Computed values

Cu [Fm-3m], Mo-H pair (Mo on Cu's site and interstitial H), 108-site supercell / DFT-r2SCAN (remark: not checked against measurements) / E_b of the most stable configuration found (E_b > 0 for attraction): 0.216 eV